Simulation summary

At the LDA on r2SCAN+rVV10 geometries level, a shorted capacitor of polar (Pca21) ZrO2 (001) between W(110) electrodes (8 cation planes thick, bcc W strained to fit the film, abrupt single-domain model, polarization counted from cubic fluorite, with 1/2 O added for each outermost cation at its top interface, polarized away from the top interface) (remark: not checked against measurements; includes any change in the interface's reconstruction) shows an uncorrected reaction energy for adding oxygen to the stoichiometric interface from O2 at 0 K of -4.40 eV per O added.
According to spin-polarized r2SCAN+rVV10 on geometries relaxed without spin, a shorted capacitor of polar (Pca21) Hf0.5Zr0.5O2 (001) between O-ended IrO2(100) electrodes (8 cation planes thick, ordered alloy, rutile IrO2 strained to fit the film, abrupt single-domain model, polarization counted from cubic fluorite, with 1/2 O added for each outermost cation at its top interface, polarized toward the top interface) (remark: not checked against measurements; an electrode reconstructed; the reference film became distorted at an interface; includes any change in the interface's reconstruction) has an uncorrected reaction energy for adding oxygen to the stoichiometric interface from O2 at 0 K of -0.89 eV per O added.